With ensemble Monte Carlo (on r2SCAN's valleys corrected by HSE06), we obtain for germanium disulfide (GeS2) [P42/nmc, no. 137] an electron drift velocity reduction from E_peak to 2E_peak of 17 %, a peak electron drift velocity of 1.34 10⁷ cm/s, an E-field to attain 90% of max. electron velocity of 51 kV/cm, an electron drift mobility in the field direction from Monte Carlo simulation of 340 cm² V⁻¹ s⁻¹, a mean electron energy ⟨E⟩ (F = 100 kV/cm) of 0.249 eV and an average electron velocity over the first 50 nm at 100 kV/cm of 1.62 10⁷ cm/s.

With ensemble Monte Carlo (on r2SCAN's valleys corrected by HSE06), we obtain for MgZnTe2 [I-42d, no. 122] an electron drift velocity reduction from E_peak to 2E_peak of 35 %, a peak electron drift velocity of 1.29 10⁷ cm/s, an E-field to attain 90% of max. electron velocity of 20 kV/cm, an electron drift mobility in the field direction from Monte Carlo simulation of 690 cm² V⁻¹ s⁻¹, a field strength at which the electron drift velocity vd peaks of 27 kV/cm and a mean electron energy ⟨E⟩ (F = 100 kV/cm) of 0.519 eV.

Calculations on MgZnS2 [Pmc21, no. 26] with ensemble Monte Carlo (on r2SCAN's valleys corrected by HSE06) yield an electron drift velocity reduction from E_peak to 2E_peak of 25 %, a peak electron drift velocity of 1.89 10⁷ cm/s, an E-field to attain 90% of max. electron velocity of 87 kV/cm, an electron drift mobility in the field direction from Monte Carlo simulation of 350 cm² V⁻¹ s⁻¹, a field strength at which the electron drift velocity vd peaks of 110 kV/cm and a mean electron energy ⟨E⟩ (F = 100 kV/cm) of 0.231 eV.